First-principles data

Compound	Symmetry	Case	measured	Theory	Remark	Result
LiO2	Pnnm	-	-	HSE06	-	theoretical band gap 0.00 eV
C6H14AgN4O12	P-1	+1% biaxial strain in the (001) plane	-	rVV10	-	energy relative to the unstrained cell 0.278 meV/atom; mean in-plane stress, positive in tension 0.479 GPa
C18H12N2Se2	C2	-	-	rVV10	doubtful	mean electron mass 1.65 m_e
La6O12U	R-3	(0001) plane strained biaxially by +0.5%	-	PBEsol	-	hole mass (harmonic mean over directions) 3.936 m_e; energy relative to the unstrained cell 0.648 meV/atom; mean in-plane stress, positive in tension 1.214 GPa
Fe2Sb3	R-3c	+1.5% (0001) biaxial strain, out-of-plane dimension fixed	-	HSE06	-	net moment 1.06 μB/atom
rock salt BrK	-	uniaxially strained by +3% along [111]	unstrained BrK (Fm-3m): band gap = 7.4 eV	GW (G0W0 from r²SCAN)	-	theoretical band gap 7.30 eV
AlLiNiSc	F-43m	-	-	BEEF-vdW	-	density of states within about 0.2 eV of the Fermi level 0.933 states/eV per atom; mean Fermi velocity 2.559 10⁵ m/s; shear modulus (Hill average) 51.50 GPa; Young's modulus (Hill average) 129.4 GPa; elastic constant C11 142.9 GPa; elastic constant C12 61.27 GPa
C8H2I4O4	C2/m	-	-	HSEsol	-	theoretical band gap 3.33 eV
MnO3Zr	R3c	+1.5% (0001) biaxial strain, out-of-plane dimension fixed	-	MS2	-	largest spin moment on one atom 4.457 μB
TaSe5	Cmcm	+0.5% biaxial strain in the (100) plane	-	mBEEF	-	density of states within about 0.4 eV of the Fermi level 0.313 states/eV per atom
BaPd2	P6/mmm	-	-	PBEsol	-	theoretical band gap 0.00 eV
Cu4In3Sb	Cmmm	-	-	PET-OMat-S (machine-learned potential)	-	lowest optical phonon at the zone centre (negative if imaginary) -40.74 cm⁻¹